First-principles data

* Cu2CdGeTe4 (I-42m), Ti substituting for Cd, 1 in 5: r2SCAN+rVV10 (remark: doubtful: the moment doesn't fit the electron count, so bands are partly filled on this k-mesh) net spin magnetic moment per cell 1.25 Bohr magnetons, largest local spin magnetic moment μ_spin 1.151 Bohr magnetons